Simulation summary

1. the gas-phase reaction GaMe2(CF3) → GaMe(CF3) + Me: a collision-limit estimate on r2SCAN-D4//PBE0-D3(BJ) (remark: not checked against measurements) log10 of an upper bound on the high-pressure rate constant in s⁻¹ (200 °C) -14.6, log10 of an upper bound on the high-pressure rate constant in s⁻¹ (300 °C) -8.9, log10 of an upper bound on the high-pressure rate constant in s⁻¹ (400 °C) -4.9